Simulation summary

We ran DFT (LDA) on CoIr3Sb4P4 in P1 (remark: doubtful: it includes the strain energy of another functional's geometry) and found that its energy of mixing ΔE_mix (reference states: IrSbP and CoSbP, both in space group P21/c) is 16.47 meV atom⁻¹.